First-principles data

Compound  Case  Theory  Remark  Lowest principal static k-value  Intermediate principal static dielectric constant  Static dielectric constant ε_s (largest principal component)
Hf-doped BaTiO3 perovskite (4 Hf replacing Ti per 8 f.u.)  one quasi-random cell, stress-free, space group Cc, pseudocubic axes a ≤ b ≤ c, single domain at 0 K and fixed strain  PBEsol  the same calculation in r2SCAN+rVV10 missed its lab check; the cell is polar, so this may be a frozen ferroelectric's response  56.4  63.0  65.3
perovskite CaTiO3 with 1 La for Ca and 1 Al for Ti in 8 formula units  one quasi-random cell, stress-free, space group P1, pseudocubic axes a ≤ b ≤ c, single domain at 0 K and fixed strain  r2SCAN+rVV10 with PBEsol's Born charges and ε∞  this method missed its lab check; a very soft mode makes the permittivity uncertain along one axis; functionals disagree over twofold along one direction; the cell is polar, so this may be a frozen ferroelectric's response; r2SCAN+rVV10 overestimates undoped CaTiO3's permittivity  192  214  342
perovskite-phase SrHfO3 with Nb occupying 1 of the Hf sites and N occupying 1 of the O sites in 8 formula units  most stable configuration found, fully relaxed, P1 symmetry, pseudocubic a ≤ b ≤ c, clamped single-domain values at 0 K  r2SCAN+rVV10 with PBEsol's Born charges and ε∞  this method missed its lab check; the cell is polar, so this may be a frozen ferroelectric's response  27.1  31.7  34.0
perovskite SrTiO3 with 1 Ti substituting for Sr and 1 Sr vacancy per 8 formula units  0 K clamped monodomain response, lowest-energy atomic arrangement found, zero-stress geometry in Pm, axes a_pc ≤ b_pc ≤ c_pc  LDA  the same calculation in r2SCAN+rVV10 missed its lab check; functionals give different space groups; the cell is polar, so this may be a frozen ferroelectric's response; omits the quantum motion that keeps real SrTiO3 non-polar  28.8  57.5  156
Ba-doped SrTiO3 perovskite (1 Ba replacing Sr per 4 f.u.)  (111) film at +2% biaxial strain, space group Pm, pseudocubic axes a ≤ b ≤ c, single domain at 0 K and fixed strain  LDA  the same calculation in r2SCAN+rVV10 missed its lab check; for one orientation of the dopants; the cell is polar, so this may be a frozen ferroelectric's response; its symmetry isn't settled; omits the quantum motion that keeps real SrTiO3 non-polar  67.2  97.4  224
rutile TiO2 with 1 Sc for Ti and 1 interstitial Li in 8 formula units  lowest arrangement found, stress-free, space group P1, the ideal rutile cell's axes a ≤ b, single domain at 0 K and fixed strain  r2SCAN+rVV10 with PBEsol's Born charges and ε∞  this method missed its lab check; functionals disagree on whether it's polar; the cell is polar, so this may be a frozen ferroelectric's response; undoped rutile TiO2 comes out much too soft  96.4  146  221
anatase cell of 8 TiO2 units with lanthanum replacing 2 of the titanium atoms and 2 H in the interstices  space group P-1, lowest-energy configuration sampled, fully relaxed at zero pressure, a ≤ b in the parent anatase frame, single domain, strain held fixed, 0 K  PBEsol  the same calculation in r2SCAN+rVV10 missed its lab check; the anatase cell is partly reconstructed  16.7  25.4  28.7
TiO2 in the rutile structure with Al on 2 of the Ti sites and 1 O site left vacant in 16 formula units  Cm symmetry, lowest in energy of the configurations tested, zero-stress cell, axes as in ideal rutile (a ≤ b), single domain at constant strain and 0 K  PBEsol  the same calculation in r2SCAN+rVV10 missed its lab check; functionals disagree over twofold along one direction; functionals disagree on whether it's polar; the cell is polar, so this may be a frozen ferroelectric's response; undoped rutile TiO2 comes out much too soft  71.0  154  292
rutile-structured TiO2 with Ti-site co-substitution of 1 Al and 1 Ta per 8-f.u. supercell  lowest-energy arrangement considered, -2% biaxial epitaxial strain, (001) film, space group Cm, ideal rutile axes ordered a ≤ b, single-domain state at 0 K with strain held fixed  LDA  the same calculation in r2SCAN+rVV10 missed its lab check; the cell is polar, so this may be a frozen ferroelectric's response; undoped rutile TiO2 comes out much too soft  82.3  84.6  161
rutile cell of 8 TiO2 formula units with substitution of 2 Ta for Ti and 2 N for O  minimum-energy configuration among those tried, relaxed to σ = 0, SG P1, ideal rutile axes a ≤ b, one domain, 0 K, constant strain  LDA  the same calculation in r2SCAN+rVV10 missed its lab check; undoped rutile TiO2 comes out much too soft  119  135  157
anatase TiO2 supercell of 8 formula units with 4 Ti replaced by Al and 2 O vacancies  lowest-energy arrangement identified, zero stress, space group P1, ideal anatase setting with a ≤ b, monodomain, clamped (constant-strain) response at 0 K  r2SCAN+rVV10 with PBEsol's Born charges and ε∞  this method missed its lab check; the anatase cell is probably only metastable; the anatase cell is partly reconstructed  10.7  15.9  22.0
TiO2 in the rutile structure with La on 2 of the Ti sites and 1 O site left vacant in 8 formula units  lowest-energy configuration found, (110) film epitaxially strained to SnO2, space group P1, ideal rutile axes with a ≤ b, single domain at 0 K and constant strain  PBEsol  the same calculation in r2SCAN+rVV10 missed its lab check; the rutile cell is probably only metastable; the rutile cell is partly reconstructed; functionals disagree on how polar it is; for one orientation of the dopants; undoped rutile TiO2 comes out much too soft  15.1  21.3  23.3
TiO2 in the rutile structure with Al on 2 of the Ti sites and 1 O site left vacant in 8 formula units  minimum-energy configuration among those tried, (001) film with in-plane lattice fixed to RuO2, SG Cm, ideal rutile axes a ≤ b, one domain, 0 K, constant strain  PBEsol  the same calculation in r2SCAN+rVV10 missed its lab check; undoped rutile TiO2 comes out much too soft  28.8  33.3  72.9
perovskite BaTiO3 with 3 Hf for Ti in 8 formula units  one quasi-random cell, stress-free, space group Cm, pseudocubic axes a ≤ b ≤ c, single domain at 0 K and fixed strain  PBEsol  the same calculation in r2SCAN+rVV10 missed its lab check; the cell is polar, so this may be a frozen ferroelectric's response  39.7  49.1  51.4
TiO2 crystallized in the anatase phase  monodomain epitaxial (101) film, misfit strain -3%, C2/m symmetry, ideal anatase cell setting, at 0 K and constant strain  LDA  the same calculation in r2SCAN+rVV10 missed its lab check  22.0  34.5  55.6
coherent rutile TiO2/ZrO2 multilayer with periodic (110) stacking  1 and 1 cation planes in turn, stress-free, space group Pc, the ideal rutile cell's axes a ≤ b, single domain at 0 K and fixed strain  PBEsol  the same calculation in r2SCAN+rVV10 missed its lab check; the cell is polar, so this may be a frozen ferroelectric's response; undoped rutile TiO2 comes out much too soft  32.4  54.0  98.7